Computed values

r²SCAN predicts that the (100) facet of monoclinic AgRhTe4 [P2/m] (10.2 Å film) has a WF of 5.28 eV.
HSE predicts that the (10-11) facet of rhombohedral Cu8Ag [R-3] (7.6 Å film) has a WF of 4.21 eV.
GGA-PBEsol gives the (110) facet of tetragonal ZnCu5Mg4 [P4/mmm] (4.4 Å film) a WF of 3.59 eV.
r²SCAN predicts that the (11-20) facet of trigonal Cu2NiCo [P3m1] (7.4 Å film) has a WF of 4.35 eV.
r2SCAN+SOC gives the (110) facet of tetragonal AlPt5 [P4/mmm] (7.9 Å film) a WF of 5.31 eV.
LDA+SOC predicts that the (110) facet of tetragonal Pt2Co [I4/mmm] (3.8 Å film) has a WF of 5.70 eV.
HSE03 predicts that the (010) facet of monoclinic Hf2S3 [C2/m] (5.3 Å film) has a WF of 4.30 eV.
r²SCAN gives the (110) facet of cubic RuNbTa2 [Fm-3m] (11.3 Å film) a WF of 4.49 eV.
WC predicts that a (10-10) film of K2AlF6 (about 10 Å thick (on the ordered crystal's own axes), with Na for the outermost K) (remark: doubtful) has a WF of 8.27 eV.
GGA-PBEsol gives the (11-20) facet of rhombohedral RuLa2Si [R3m] (8.4 Å film) a WF of 3.24 eV.
HISS gives a (100)-oriented film of Ir2Mg2Sr (about 11 Å thick (on the ordered crystal's own axes), with Ru for the outermost Ir) (remark: doubtful: this k-mesh is coarse for a metal) a WF of 3.44 eV.
HISS gives a (100)-oriented film of IrCaP (about 8 Å thick (on the ordered crystal's own axes), with Ba for the outermost Ca) (remark: doubtful) a WF of 2.94 eV.
MS-B86bl predicts that the (101) facet of tetragonal Al5AuRu4 [P4/mmm] (8.9 Å film) has a WF of 3.73 eV.
PBEsol+SOC predicts that a (100)-oriented film of La2MgP2 (about 12 Å thick (on the ordered crystal's own axes)) has a WF of 2.94 eV.
TM predicts that a two-dimensional crystal of monoclinic SnNbHf2S8 [P2/m] (1 layer) has a WF of 5.49 eV.
HSE gives the (001) facet of tetragonal TaTiGe [I4/mmm] (21.2 Å film) a WF of 3.64 eV.